First-principles data

At the PBEsol level, MgCuAl4O8 in F-43m shows a largest spin moment on one atom of 0.598 μB.
According to PBEsol, Cs3CuF5 in P4/mbm has a largest spin moment on one atom of 0.660 μB.
At the PBE+U level, CdNi7O8 in Amm2 shows a largest spin moment on one atom of 1.800 μB.
According to PBEsol, RuFeCoSi in F-43m has a largest spin moment on one atom of 2.806 μB, a Poisson's ratio (Hill average) of 0.320, a longitudinal speed of sound in a polycrystal of 6.623 km/s, a transverse speed of sound in a polycrystal of 3.408 km/s and an elastic Debye temperature of 501.3 K.
At the PBE+U level, Cu6Ti2CrF18 in P-3m1 shows a largest spin moment on one atom of 2.960 μB.
At the PBEsol level, MoF3 in R-3c shows a largest spin moment on one atom of 2.368 μB. Experiment gives MoF3 (R-3c) an ordered moment of 3 μB (rhombohedral VF3 type, for Mo, approximate, neutron diffraction).
At the PBE+U level, GdYCo4B4 in P4/mmm shows a largest spin moment on one atom of 6.910 μB.
According to PBE+U, VCr2AlO6 in R3 (remark: not the ground state) has a largest spin moment on one atom of 3.039 μB.